Simulation summary

Task: estimate the the study of a defect (r2SCAN+rVV10, against HSE06's band edges) result for a Be-on-Al substitution in CuAlS₂ (copper aluminium disulphide) (P4̄m2, #115).
Answer: E_f(defect) at E_F = (E_V + E_C)/2 for the most favorable chemical potentials -0.29 eV

Task: estimate the HSEsol result for Tl₉GaTi₃O₁₂ (P1, #1).
Answer: formation enthalpy -1.70 eV per atom

Task: estimate the DFT-r2SCAN result for LiHfPd (P4/nmm, #129).
Answer: theoretical density 9.51 g/cc, energy relative to competing phases -19 meV per atom, atomisation energy per atom 4.53 eV per atom and density of states at the Fermi energy 0.34 per eV per atom

Q: What does DFT-HSE06 give for NaLa₁₂Sn₂VO₂₄ (R3̄, #148)?
A: The calculated E_gap with SO coupling is 3.30 eV.

Task: estimate the the study of doping limits (r2SCAN, against HSE06's band edges) result for Nd2Pt2O7 (Fd-3m).
Answer: n-type Fermi-level pinning position below the conduction band edge -0.10 eV and p-type pinning energy relative to the VBM -0.71 eV

Q: What does r2SCAN+rVV10 give for ZrTe₃ (zirconium tritelluride) (P2₁/m, #11)?
A: The theoretical density is 6.67 g/cc, the energy relative to competing phases is -16 meV per atom, the atomisation energy per atom is 4.20 eV per atom and the density of states at the Fermi energy is 0.30 per eV per atom.
When it is measured, the density is 6970 kg/m³, or 6.97 g/cm³.

Task: estimate the DFT-r2SCAN result for MnFe₄Si₃(211) surface (Im3̄m, #229).
Answer: electron work function 4.52 eV

Q: What does DFT-r2SCAN give for Hf₁₅N₁₆ (Im3̄m, #229)?
A: The net magnetization is 0.00 μB/atom.

Task: estimate the r2SCAN+rVV10 result for the (100) face of SbF₃ (Swarts reagent) (Ama2, #40).
Answer: surface energy 0.28 J m-2

Task: estimate the HSE06+MBD-FI (on r2SCAN+rVV10's structures, with its gain from restacking) result for Na2Ge(OH)6 (R-3) (scheme: MBD-FI, parts: layers) (remark: unreliable with an alkali metal).
Answer: HSE06+MBD-FI exfoliation energy 28.5 meV/Å²

Q: What does r2SCAN+U+rVV10 give for Fe(NO₃)₂ (iron dinitrate) (C2/c, #15)?
A: The formation enthalpy is -0.62 eV per atom.

Task: estimate the r2SCAN+rVV10 result for ottemannite ditin trisulfide(103) surface.
Answer: surface energy 0.28 J m-2